First-principles data

SevenNet-0 (machine-learned potential) run on B2 TiZn (Pm-3m), neutral Zn vacancy, 32-atom cell, Zn-rich finished: ΔEf = 1.5 eV
optB86b-vdW run on ScZr4Se8 (R-3m), neutral Zr-on-Se antisite (4-fold site), 26-atom cell, from the pure elements (remark: doubtful: it includes the strain energy of another functional's geometry) finished: ΔEf = 3.6 eV
HSE06 hybrid DFT run on tetragonal Hf1 Mo1 Ni1 Ti1 (P4mm, no. 99), neutral V_{Ti} defect, 32-atom cell, μi = μi(pure element) (remark: doubtful: it includes the strain energy of another functional's geometry) finished: ΔEf = 3.4 eV
DFT-LDA run on triclinic Au1 Ga1 Te2 (P1, no. 1), neutral Au_{Ga} defect (next to 1 Au and 4 Te), 32-atom cell, μi = μi(pure element) (remark: doubtful: it includes the strain energy of another functional's geometry) finished: ΔEf = 1.7 eV
DFT-LDA run on monoclinic Al5 As7 In2 (Cm, no. 8), neutral V_{Al} defect (site 5 of 5), 42-atom cell, μi = μi(pure element) (remark: doubtful: it includes the strain energy of another functional's geometry) finished: ΔEf = 4.1 eV
MACE-MPA-0 (machine-learned potential) run on monoclinic Ge1 Li2 S4 Sn1 (Cm, no. 8), neutral V_{S} defect (site 1 of 3), 32-atom cell, μi = μi(pure element) finished: ΔEf = 1.8 eV
DFT (PBEsol) run on tetragonal Co1 Ge1 Y1 (P4/nmm, no. 129), neutral V_{Ge} defect, 24-atom cell, μi = μi(pure element) finished: ΔEf = 3.4 eV
MACE-MPA-0 (machine-learned potential) run on orthorhombic Ca1 O4 Tl2 (Cmcm, no. 63), neutral V_{Tl} defect, 42-atom cell, μi = μi(pure element) finished: ΔEf = 3.9 eV
PET-OMat-S+D3(BJ) (machine-learned potential) run on cubic Ba1 Cs1 H6 Ir1 (F-43m, no. 216), neutral Ba_{i} defect, 72-atom cell, μi = μi(pure element) finished: ΔEf = 1.1 eV
r2SCAN+rVV10 run on tetragonal C4 O1 Zr8 (P-4m2, no. 115), neutral O_{i} defect, 26-atom cell, μi = μi(pure element) finished: ΔEf = -6.0 eV
DFT-LDA run on orthorhombic Mg1 Pb2 Se5 Sn2 (Imm2, no. 44), neutral V_{Se} defect (next to 4 Pb and 2 Sn), 30-atom cell, μi = μi(pure element) (remark: doubtful: it includes the strain energy of another functional's geometry) finished: ΔEf = 2.3 eV
DFT (PBEsol) run on La2Pd3RuGe4 (P-4m2), neutral La vacancy, 30-atom cell, from the pure elements finished: ΔEf = 4.4 eV
SOGGA run on monoclinic Si8 Ti1 V2 W1 (P2, no. 3), neutral v_{V} defect (10-fold site), 36-atom cell, μi = μi(pure element) (remark: doubtful: it includes the strain energy of another functional's geometry) finished: ΔEf = 3.4 eV
GAM run on trigonal C4 Nb1 Ta7 (P3m1, no. 156), neutral V_{Ta} defect (site 2 of 7), 48-atom cell, μi = μi(pure element) (remark: doubtful: it includes the strain energy of another functional's geometry) finished: ΔEf = 6.0 eV
r2SCAN+rVV10 run on MnVP2O8F2 (P-1), neutral O vacancy (site 1 of 4), 28-atom cell, from the pure elements (remark: doubtful: it includes the strain energy of another functional's geometry) finished: ΔEf = 2.6 eV
DFT (PBEsol) run on orthorhombic In1 Ir1 O8 Sc2 (Cmmm, no. 65), neutral In_{Sc} defect, 24-atom cell, μi = μi(pure element) finished: ΔEf = 5.2 eV
HSE06 hybrid DFT run on rhombohedral Hf1 N2 Ti1 (R-3m, no. 166), neutral Ti_{Hf} defect, 28-atom cell, μi = μi(pure element) (remark: doubtful: it includes the strain energy of another functional's geometry) finished: ΔEf = -0.1 eV
DFT (PBEsol) run on monoclinic Cd6 S5 Se1 (Cm, no. 8), neutral V_{S} defect (site 2 of 5), 36-atom cell, μi = μi(pure element) finished: ΔEf = 2.7 eV
r2SCAN+rVV10 run on trigonal Al5 Ga1 N4 P2 (P3m1, no. 156), neutral V_{N} defect (site 2 of 4), 36-atom cell, μi = μi(pure element) finished: ΔEf = 5.7 eV
DFT (PBEsol) run on Sr3AlO4H (I4/mcm), neutral Sr vacancy (10-fold site), 36-atom cell, from the pure elements finished: ΔEf = 8.0 eV
r2SCAN meta-GGA run on cubic potassium hexahydridosilicate (Fm-3m, no. 225), neutral F_{i} defect, 36-atom cell, μi = μi(pure element) finished: ΔEf = -3.4 eV
SG4 run on hexagonal La2 P2 Pd1 Pt1 (P-6m2, no. 187), neutral H_{i} defect, 24-atom cell, μi = μi(pure element) finished: ΔEf = 0.0 eV
rev-vdW-DF2 run on Mg3Si2 (P4/mbm), neutral Mg interstitial, 40-atom cell, Si-rich (remark: doubtful: it includes the strain energy of another functional's geometry) finished: ΔEf = 2.0 eV
DFT (PBEsol) run on Pt1 Te6 V2, neutral Pt_{V} defect in a sheet, 27-atom cell, μi = μi(pure element) finished: ΔEf = 0.0 eV
r2SCAN meta-GGA run on tetragonal Au1 Ga1 Zr4 (P4/mcc, no. 124), neutral Au_{i} defect, 24-atom cell, μi = μi(pure element) finished: ΔEf = 1.9 eV
DFT (PBEsol) run on tetragonal Nb1 Zn6 Zr1 (P4/mmm, no. 123), neutral V_{Zr} defect, 32-atom cell, μi = μi(pure element) finished: ΔEf = 3.0 eV
DFT-LDA run on orthorhombic Au1 Ir5 Zn6 (Immm, no. 71), neutral Au_{Ir} defect (site 3 of 3), 24-atom cell, μi = μi(pure element) (remark: doubtful: it includes the strain energy of another functional's geometry) finished: ΔEf = -0.3 eV
HSE06 hybrid DFT run on Sc4Ru3Co (I4/mmm), neutral C interstitial, 32-atom cell, from the pure elements (remark: doubtful: it includes the strain energy of another functional's geometry) finished: ΔEf = 0.3 eV
BLYP run on In1 Sb2 Se1, neutral V_{In} defect in a sheet, 36-atom cell, μi = μi(pure element) (remark: doubtful: it includes the strain energy of another functional's geometry) finished: ΔEf = 1.2 eV
PET-OMAD-S (machine-learned potential) run on orthorhombic Ag6 Au5 Cu1 (Immm, no. 71), neutral V_{Au} defect (site 3 of 3), 36-atom cell, μi = μi(pure element) finished: ΔEf = 1.2 eV
SevenNet-l3i5 (machine-learned potential) run on rhombohedral As5 Ga1 In7 Sb3 (R3m, no. 160), neutral V_{As} defect (site 3 of 5), 48-atom cell, μi = μi(pure element) finished: ΔEf = 1.9 eV
HSE06 hybrid DFT run on MgYSn2 (I-42m), neutral Sn vacancy (10-fold site), 32-atom cell, from the pure elements (remark: doubtful: it includes the strain energy of another functional's geometry) finished: ΔEf = 2.3 eV